* NiP2O6 in C2/c: r²SCAN+U calculated electronic band gap 4.78 eV
* Al2V4O13 in C2: GGA-PBE calculated electronic band gap 2.89 eV